{"compound": "Gd2TiO5", "space_group": "Pnma", "system": "interstitial K", "method": "r2SCAN meta-GGA", "remark": "may include the filling of a band", "binding energy of one added K atom [eV]": -1.87, "voltage for one added K atom [V]": -1.87}